Computed values

ScTiCo2 (space group P4/mmm), (110) facet, 4.2 Å thick film / PBEsol+SOC / work function: 3.7 eV